Computed values

r2SCAN+rVV10 run on SiO₂(101) (α-cristobalite, single SiOH: 4.9 nm⁻²), surface O atom (bonded to Si, and to P of the adsorbate; 0.4 Å below the adsorbate-free surface's top heavy atom) beside the adsorbed product of the step O-H* + P(NMe2)3 → O-P(NMe2)2* + HNMe2, coverage 0.61 per nm² (remark: the product may have lower forms) finished: bond length O-Si = 1.63 Å, bond length O-P (to the adsorbate) = 1.63 Å